keatite (silica), Fe-on-Si substitution (Fe_Si) (site 1 of 2), on 1 of 12 sublattice sites
functional: hybrid DFT (HSE06)
remark: doubtful: it includes the strain energy of another functional's geometry
substitution energy: 6.65 eV

ordered MgSe0.5Te0.5 [#8], As-on-Se substitution (As_Se) (site 2 of 2), on 1 of 12 sublattice sites
functional: hybrid DFT (HSE06)
substitution energy: 2.86 eV

L12 Ni3Sn, Ga-on-Ni substitution (Ga_Ni), on 1 of 24 sublattice sites
functional: MACE-MPA-0 (machine-learned potential)
substitution energy: 0.14 eV

Hf4S4SeTe3 [P3m1], Y substituting for Hf (next to 3 S and 3 Se), 1 in 12
functional: r2SCAN+SOC
remark: doubtful: it includes the strain energy of another functional's geometry
substitution energy: -0.60 eV

InGa6P7 [R3m], Al substituting for Ga (site 1 of 6), 1 in 18
functional: DFT (r2SCAN)
substitution energy: -0.46 eV

Ga3S4 [I41/amd], Zn substituting for Ga (4-fold site), 1 in 12
functional: DFT (PBEsol)
substitution energy: -0.85 eV

VPd9Sn2 [P4/mmm], Si substituting for Sn, 1 in 4
functional: DFT (r2SCAN)
substitution energy: 0.62 eV

HfZrN (hafnium zirconium nitride) [#156], F-on-N substitution (F_N), on 1 of 9 sublattice sites
functional: hybrid DFT (HSE06)
remark: doubtful: it includes the strain energy of another functional's geometry
substitution energy: 0.22 eV

Ni-Ag compound NiAg7 [#225], Cd-on-Ag substitution (Cd_Ag) (next to 12 Ag), on 1 of 28 sublattice sites
functional: vdW-DF-cx
remark: doubtful: it includes the strain energy of another functional's geometry
substitution energy: -0.20 eV

OSeTe [#11], P-on-Se substitution (P_Se), on 1 of 8 sublattice sites
functional: rVV10
substitution energy: 1.36 eV

LiVN2 (lithium vanadium nitride) [#122], Hg-on-Li substitution (Hg_Li), on 1 of 8 sublattice sites
functional: r2SCAN+D3(BJ)-ATM
substitution energy: 3.53 eV

CuAl2-type Ta2Ni [I4/mcm], Ga substituting for Ni, 1 in 8
functional: hybrid DFT (HSE06)
remark: doubtful: it includes the strain energy of another functional's geometry
substitution energy: -0.08 eV

rock-salt hafnium carbide [#225], Ag-on-Hf substitution (Ag_Hf), on 1 of 16 sublattice sites
functional: TM
remark: doubtful: it includes the strain energy of another functional's geometry
substitution energy: 7.30 eV

Ca-Mg-Au compound CaMg2Au2 [#10], Ag-on-Au substitution (Ag_Au), on 1 of 12 sublattice sites
functional: hybrid DFT (HSE06)
substitution energy: 0.87 eV

Rh-Co-Al compound RhCoAl2 [#225], Fe-on-Co substitution (Fe_Co), on 1 of 8 sublattice sites
functional: MACE-MPA-0 (machine-learned potential)
substitution energy: 0.41 eV

Hg3AsS4Br [P63mc], Au substituting for Hg, 1 in 12
functional: MACE-MPA-0 (machine-learned potential)
substitution energy: 0.59 eV

MoS2Te2W [#11], Bi-on-Mo substitution (Bi_Mo), on 1 of 4 sublattice sites
functional: DFT-LDA
remark: doubtful: it includes the strain energy of another functional's geometry
substitution energy: 3.60 eV

HfTi3Ge2Si6 [C2], Sb substituting for Ge (10-fold site), 1 in 6
functional: r2SCAN+SOC
remark: doubtful: it includes the strain energy of another functional's geometry
substitution energy: 0.73 eV

Ge9Si2Sn [#115], Sb-on-Sn substitution (Sb_Sn), on 1 of 4 sublattice sites
functional: SCAN
remark: doubtful: it includes the strain energy of another functional's geometry
substitution energy: 0.54 eV

Hf5Si3 (hafnium silicide) [#193], Co-on-Si substitution (Co_Si), on 1 of 12 sublattice sites
functional: mBEEF
remark: doubtful: it includes the strain energy of another functional's geometry
substitution energy: 1.89 eV

Sr-Mg-Ag compound SrMg9Ag2 [#191], Cu-on-Ag substitution (Cu_Ag), on 1 of 12 sublattice sites
functional: PET-OMat-S (machine-learned potential)
substitution energy: 0.29 eV

Hf4O [C2/c], W substituting for Hf (14-fold site), 1 in 24
functional: BEEF-vdW
substitution energy: 1.98 eV

BaIn2S2Se2 [#66], As-on-S substitution (As_S), on 1 of 8 sublattice sites
functional: SCAN+rVV10
remark: doubtful: it includes the strain energy of another functional's geometry
substitution energy: 2.41 eV

Ta-Cr-Ru compound Ta6CrRu [#139], Fe-on-Ru substitution (Fe_Ru), on 1 of 4 sublattice sites
functional: hybrid DFT (HSE06)
remark: doubtful: it includes the strain energy of another functional's geometry
substitution energy: 2.31 eV

Ruddlesden-Popper barium orthostannate [#139], Rb-on-Ba substitution (Rb_Ba), on 1 of 10 sublattice sites
functional: mBEEF
remark: doubtful: it includes the strain energy of another functional's geometry
substitution energy: 4.60 eV

Mg-Ti-Zn compound Mg3TiZn8 [#156], Cd-on-Mg substitution (Cd_Mg) (next to 4 Mg and 12 Zn), on 1 of 9 sublattice sites
functional: hybrid DFT (HSE06)
substitution energy: 0.22 eV

Mo3S5Se [#156], Ta-on-Mo substitution (Ta_Mo) (site 2 of 3), on 1 of 12 sublattice sites
functional: rVV10
substitution energy: -0.67 eV

V3Te (vanadium telluride) [#223], Ta-on-vanadium substitution (Ta_V), on 1 of 24 sublattice sites
functional: MS0
remark: doubtful: it includes the strain energy of another functional's geometry
substitution energy: 0.57 eV

Hf-Ti-Al compound Hf2Ti2Al3 [#65], Sc-on-Hf substitution (Sc_Hf), on 1 of 8 sublattice sites
functional: MACE-MPA-0 (machine-learned potential)
substitution energy: 0.13 eV

Zr-Au-Sn compound Zr6AuSn [#200], Cd-on-Sn substitution (Cd_Sn), on 1 of 4 sublattice sites
functional: DFT (r2SCAN)
substitution energy: 1.32 eV

AlAs3B2 [#119], Ge-on-Al substitution (Ge_Al), on 1 of 9 sublattice sites
functional: MACE-MPA-0+D3(BJ) (machine-learned potential)
substitution energy: 0.61 eV

BaPdTe (barium palladium telluride) [#194], Y-on-Ba substitution (Y_Ba), on 1 of 8 sublattice sites
functional: DFT (r2SCAN)
substitution energy: 1.65 eV